Computed values

formula; case; functional; remark; net number of Ru atoms deposited per unit area per cycle at 300 °C [atoms/nm²]; net number of Ru atoms deposited per unit area per cycle at 400 °C [atoms/nm²]
Ru(acac)3–CH3CH2I–H2 thermal ALD process for Ru on Ru(0001); doses: 10 Pa for 2 s then 100 Pa for 10 s then 100 Pa for 10 s, with 5 s purges, acac: acetylacetonate; a mean-field microkinetic model on r²SCAN+rVV10//rev-vdW-DF2 (worse than guessing on published processes); "this model missed its lab check; the model has no sink for the precursor's carbon, so any that stays limits growth; self-limited growth"; 0.94; 1.0